DFT results

| formula | system | method | Wiberg index of the scissile Ga–O bond to the leaving group | IAO-derived charge of the gallium center [e] | leaving-oxygen IAO charge [e] | Wiberg bond order (WBO) of the forming gallium–oxygen bond |
|---|---|---|---|---|---|---|
| first transition state in the aqueous cleavage of the Ga-O bond of Ga(OH)2(H2O)-OSn(OH)3 (a cluster model of an oxide of In, Ga, Zn or Sn, such as IGZO or ITO) by H2O2 (keeping its O-O bond) | 3 further explicit waters, etchant at 1 mol/L, a path on which the metal first binds the new group; at this point: Ga-O forms and H transfer | ωB97M-V/SMD//B3LYP-D4 | 0.52 | 1.35 | -0.83 | 0.21 |